Computed values

Task: estimate the HSE06 result for Sc_Zr-Ca_Zr in baddeleyite (zirconia) (remark: the host may rearrange around Ca_Zr–Sc_Zr(0); the host may rearrange around Ca_Zr(0)).
Answer: binding energy (> 0 is attractive) for neutral pair from neutral constituents 0.85 eV

Task: estimate the r2SCAN result for Cu_i-Al_Hf in monoclinic hafnium oxide.
Answer: binding energy (> 0 is attractive) for Al_Hf^0 + Cu_i^+3 ⇌ (Al_Hf-Cu_i)^+3 1.24 eV, binding energy (> 0 is attractive) for Al_Hf^0 + Cu_i^+2 ⇌ (Al_Hf-Cu_i)^+2 1.89 eV, binding energy (> 0 is attractive) for Al_Hf^-1 + Cu_i^+2 ⇌ (Al_Hf-Cu_i)^+1 1.45 eV, binding energy (> 0 is attractive) for Al_Hf^-1 + Cu_i^+1 ⇌ (Al_Hf-Cu_i)^0 1.03 eV and binding energy (> 0 is attractive) for Al_Hf^-1 + Cu_i^-1 ⇌ (Al_Hf-Cu_i)^-2 0.26 eV